DFT results

Within PBEsol, a (110) film of MgZrZn2 (about 9 Å thick, with In for the outermost Mg) is found to have a work function Φ of 4.08 eV.
Within LDA, Rb<sub>2</sub>IrO<sub>2</sub>F<sub>4</sub> (110) (space group No. 12) (20.7 Å film) is found to have a work function Φ of 4.04 eV.